Computed values

With DFT-PBEsol, we obtain for a (110) slab of CoPt (~11 Å thick, outermost Pt replaced by Si) a density of states within about 0.2 eV of the Fermi level of 1.251 states/eV per atom and a largest spin moment on one atom of 1.706 μB.

Calculations on the (001) surface of SrPtIn2 in Cmcm (15.7 Å film) with DFT-PBEsol (remark: doubtful) yield a density of states within about 0.2 eV of the Fermi level of 0.532 states/eV per atom.